{"compound": "bilayer MoSi₂N₄ in the parallel AbBcBbA BcCaCcB configuration", "system": "under a vertical pressure of 2 GPa, sites lettered from the bottom, anions in capitals", "method": "r2SCAN+rVV10", "remark": "not checked against measurements", "interlayer spacing between the facing atomic planes [Å]": 2.842, "electrostatic potential step (vacuum above minus below) [mV]": 186.6, "interlayer shear mode of rigid layers [cm-1]": 22.7, "interlayer breathing mode of rigid layers [cm-1]": 43.9, "mean electrostatic potential at the upper layer's atoms minus the lower's [mV]": 182.2, "electron transfer from the lower layer to the upper [×10¹² cm⁻²]": -4.03}
{"compound": "bilayer of GaSe-type GaInS2 (S-Ga-In-S from the bottom) on SnSe2 in AbC AccA stacking", "system": "sites lettered from the bottom, anions in capitals, strained to a common lattice", "method": "optB86b-vdW", "remark": "not checked against measurements; sensitive to the choice of valence shells", "interlayer spacing between the facing atomic planes [Å]": 3.111}
{"compound": "antiparallel bilayer of GaSe-type InTe in AbbA BaaB stacking", "system": "sites lettered from the bottom, anions in capitals", "method": "LDA", "remark": "not checked against measurements", "interlayer spacing between the facing atomic planes [Å]": 3.165, "interlayer shear mode of rigid layers [cm-1]": 12.2, "interlayer breathing mode of rigid layers [cm-1]": 22.7}
{"compound": "P-stacked heterobilayer of GaSe-structured InS over ZrSe₂ with the AbC AbbA stacking sequence", "system": "sites lettered from the bottom, anions in capitals, strained to a common lattice", "method": "r2SCAN+rVV10", "remark": "not checked against measurements", "interlayer spacing between the facing atomic planes [Å]": 3.038, "electrostatic potential step (vacuum above minus below) [mV]": -2.7, "interlayer shear mode of rigid layers [cm-1]": 15.9, "interlayer breathing mode of rigid layers [cm-1]": 28.6, "electron transfer from the lower layer to the upper [×10¹² cm⁻²]": 0.45}
{"compound": "bilayer of SnSSe (S-Sn-Se from the bottom) on SnSSe (Se-Sn-S from the bottom) in AcB CaB stacking", "system": "sites lettered from the bottom, anions in capitals", "method": "rev-vdW-DF2", "remark": "not checked against measurements; sensitive to the choice of valence shells", "interlayer spacing between the facing atomic planes [Å]": 2.852}
{"compound": "bilayer of H-MoSeTe (Te-Mo-Se from the bottom) on H-MoSeTe (Se-Mo-Te from the bottom) in AbA BcB stacking", "system": "sites lettered from the bottom, anions in capitals", "method": "LDA", "remark": "not checked against measurements", "interlayer spacing between the facing atomic planes [Å]": 3.455, "electrostatic potential step (vacuum above minus below) [mV]": -37.9, "interlayer shear mode of rigid layers [cm-1]": 17.3, "interlayer breathing mode of rigid layers [cm-1]": 25.5, "splitting of the top two valence bands at K [meV]": 58, "mean electrostatic potential at the upper layer's atoms minus the lower's [mV]": -32.4}